{"formula": "CH2C(O)CHC* dissociation to CHC(O)CHC* + H* at the (110) surface of molybdenum", "xc": "r2SCAN+rVV10//rev-vdW-DF2", "remark": "not checked against measurements", "reaction energy relative to isolated adsorbed species, without coadsorbate interactions [eV]": 0.00}
{"formula": "ligand redistribution Nb(CH3O)5(g) + Si2H6(g) → NbH(CH3O)4(g) + CH3OSiH2SiH3(g)", "xc": "transition-state theory with Eckart tunneling on PBE0-D3(BJ)//ωB97X-D3(BJ)", "remark": "not checked against measurements", "log10(k∞/cm³ molecule⁻¹ s⁻¹) at 100 °C": -19.5, "log10(k∞/cm³ molecule⁻¹ s⁻¹) at 200 °C": -18.7, "log10(k∞/cm³ molecule⁻¹ s⁻¹) at 300 °C": -18.2, "log10(k∞/cm³ molecule⁻¹ s⁻¹) at 400 °C": -17.8}
{"formula": "gas-phase dissociative ionization e⁻ + InCl3(py) → InCl3 + pyridine⁺ + 2 e⁻", "case": "py: pyridine", "xc": "r2SCAN-D4//ωB97X-D3(BJ)", "remark": "not checked against measurements", "thermochemical threshold at 0 K [eV]": 10.24}
{"formula": "gas-phase oxidative addition RhCp + CH4 → RhH(CH3)Cp", "xc": "ωB97M-V//ωB97X-D3(BJ)", "remark": "this method missed its lab check on activation energies; DFT didn't confirm the whole path; part of the path wasn't followed, so the barrier may be higher", "H(TS) − H(separated reactants) at 298 K for triplet step 2 of 2 [kJ mol⁻¹]": 34.3}
{"formula": "Si–Ge bond cleavage in Si(GeH3)(OH)2-GeH3 (a cluster model of SiGe) by HF2⁻ in aqueous solution", "case": "no further explicit waters, etchant at 1 mol/L, associative path", "xc": "r2SCAN-D4/SMD//B3LYP-D4", "remark": "this method missed its lab check; with so few waters the separated reactants lie too high, so the etchant seems too reactive", "Gibbs energy ΔG of the post-reactive complex relative to the reactants at infinite separation (25 °C) [kJ mol⁻¹]": -93.5}
{"formula": "reaction Ru(CH2CHCHCH2)(PhEt)* → Ru(cyclo[C(CHCH3)CHCHCHCHCH])(CH2CHCHCH2)* + H* on Ru(0001) precovered with 1.3 PhEt per nm²", "case": "1.59 nm² cell, PhEt: ethylbenzene", "xc": "harmonic transition-state theory on r2SCAN+rVV10//rev-vdW-DF2", "remark": "the same calculation in rev-vdW-DF2 missed its lab check on clean surfaces' barriers; may be too fast, as any rise to the separated fragments isn't counted", "log10 of the forward rate constant in s⁻¹ at 200 °C": 9.8, "log10 of the forward rate constant in s⁻¹ at 300 °C": 10.3, "log10 of the forward rate constant in s⁻¹ at 400 °C": 10.7, "log10 of the reactive sticking coefficient at 300 °C, neglecting site blocking by the layer": 0.0}
{"formula": "alpha-quartz SiO2", "sg": "P3_221", "case": "C(i)", "xc": "HSE", "remark": "a lower state may be missing; the host's gap may be too narrow; this method missed its lab check", "transition level (2+/0) above Ev [eV]": 2.82, "transition level (2+/0) below Ec [eV]": 5.01, "acceptor level (0/-) above Ev [eV]": 5.60, "acceptor level (0/-) below Ec [eV]": 2.23, "double acceptor level (-/2-) above Ev [eV]": 6.87, "double acceptor level (-/2-) below Ec [eV]": 0.95}
{"formula": "surface reaction SiH3N(CH3)2* → SiH2N(CH3)2* + H* on the Si-terminated MnP-type RhSi(011) surface (axes b < a < c)", "xc": "rev-vdW-DF2", "remark": "it probably has a faster way to split", "stretched Si-H bond length in the TS geometry (bond breaking) [Å]": 2.11, "TS imaginary mode frequency with a frozen slab (absolute value) [cm⁻¹]": 347, "q_ads(TS), net Bader charge [e]": 0.03, "change in forward activation energy on including zero-point energy [eV]": -0.05}
{"formula": "isolated system of one neutral arsenic atom and one neutral zirconium atom", "case": "lowest electronic state found, relative to the separate atoms", "xc": "scalar-relativistic Hartree-Fock", "remark": "not checked against measurements", "V(r = 0.3 Å) [eV]": 8403.6, "V(r = 0.35 Å) [eV]": 5681.4, "V(r = 0.4 Å) [eV]": 3927.8, "V(r = 0.45 Å) [eV]": 2819.5, "V(r = 0.5 Å) [eV]": 2096.2, "V(r = 0.6 Å) [eV]": 1122.3}
{"formula": "Mg substitution for Si at the (112)[1-10] symmetric tilt GB in C11b-type MoSi2", "case": "one solute atom per 0.82 nm²", "xc": "RPBE", "remark": "not checked against measurements; the solute relaxes over 1 Å off that site", "impurity segregation energy at the most favourable site with respect to a substitutional lattice site in bulk MoSi2 (negative = exothermic) [eV]": -0.54}
{"formula": "amorphous InGaZnO4 generated with a cooling rate of 270 K/ps", "case": "O atom (bonded to 2 In, 1 Ga and 1 Zn; to 1 In, 1 Ga and 1 Zn without the defect; 2.97 Å from the defect) at interstitial H (charge -1; as a hydroxyl; nearest metals Ga at 2.4 Å, In at 2.5 Å, Zn at 2.6 Å, In at 2.7 Å and Zn at 2.7 Å)", "xc": "r²SCAN", "remark": "such values missed their lab check; a learned potential made the glass; it may ionize in a larger cell; metals trap two of the electrons, and in HSE06 such forms are almost never as stable as charge +1; includes a lasting rearrangement of the glass; the sign means little, as η is near 1", "NQCC C_Q for ¹⁷O [MHz]": 4.32, "asymmetry parameter η of the electric field gradient tensor": 0.96}
{"formula": "tungsten-doped R3m InGaZnO4 with a dopant concentration of 1.4×10²¹ cm⁻³ (11.1% of the indium sites)", "case": "crystal with Ga and Zn in separate layers, periodic array of neutral dopants, at the undoped r2SCAN lattice, site symmetry m, no spin-orbit coupling", "xc": "LAK on r2SCAN geometries", "remark": "the same calculation in HSE06 missed its lab check; dopant states pin the Fermi level, so the carrier count is an estimate", "calculated shift in bandgap energy from the undoped to the doped crystal (host-like band edges) [eV]": 0.054}
{"formula": "Si-O scission by HF with HOAc (aqueous, SiO2 modeled as the cluster Si(OH)F2-OSiH3)", "case": "3 further explicit waters, etchant at 1 mol/L, its parts already together, associative path", "xc": "ωB97M-V/SMD//B3LYP-D4", "remark": "this method missed its lab check", "free energy of the pre-reaction complex with respect to the isolated reactants at 25 °C [kJ mol⁻¹]": 17.0, "ΔG_TS1 relative to the sum of the isolated reactants (Si–F bond making, T = 25 °C) [kJ mol⁻¹]": 37.4, "ΔG(INT1, adduct) at 25 °C relative to separated reactants [kJ mol⁻¹]": 3.6, "relative free energy of the second transition structure (H transfer) at 25 °C, with the sum of the isolated reactants set to zero [kJ mol⁻¹]": 26.1, "G_rel of intermediate 2 (adduct, 25 °C, reference: reactants at infinite separation) [kJ mol⁻¹]": 24.1, "Gibbs energy ΔG of the post-reactive complex relative to the reactants at infinite separation (25 °C) [kJ mol⁻¹]": 25.6}
{"formula": "splitting of a free CuF(OH) molecule into neutral Cu(OH) and F fragments", "xc": "PBE0-D3(BJ)//ωB97X-D3(BJ)", "remark": "not checked against measurements; the double hybrid and the other functionals disagree", "ΔE_diss(0 K) [eV]": 3.94}
{"formula": "isolated system of one neutral magnesium atom and one neutral aluminum atom", "case": "lowest electronic state found, spin-unrestricted", "xc": "scalar-relativistic MP2", "remark": "unlike r2SCAN's", "Nα − Nβ at R = 2 Å": 1}
{"formula": "Ru(0001)/a-SiO2/Ru(0001) stack with 1.1 extra O atoms per nm²", "case": "O atom (bonded to 1 Si at 1.58 Å and 1 Ru at 2.00 Å with an angle of 119°; 2.0 Å into the amorphous SiO2 from the electrode's outer plane) in a stack", "xc": "LAK ΔSCF on r2SCAN geometries", "remark": "atoms' shifts narrowly missed their lab check; one small model of the interface; the shift's zero is unsure by a few tenths of an eV", "EB − ⟨EB⟩ for O 1s (average taken in amorphous SiO2, 3–5.5 Å from the metal) [eV]": -2.25}